DFT results

[GGA-PBEsol] NbAl₃ (space group I4/mmm), tungsten-on-niobium substitution, D0₂₂ phase (remark: not checked against measurements): formation energy above that of the most favorable W site, at the Al-rich extreme where the formation energy of a native defect falls to zero = 0.00 eV, formation energy above that of the most favorable W site, at the Nb-rich extreme where the formation energy of a native defect falls to zero = 0.09 eV, defect formation energy relative to the lowest-energy W site, with chemical potentials halfway between their extremes = 0.00 eV
[r²SCAN] CoSi₂ (space group Fm-3m), C1 fluorite lattice, compression ∥ [111], all other σ_ij = 0: smallest eigenvalue ρv² of the acoustic tensor under 4% compressive strain = 37.2 GPa, smallest eigenvalue ρv² of the acoustic tensor under 6% compressive strain = 21.4 GPa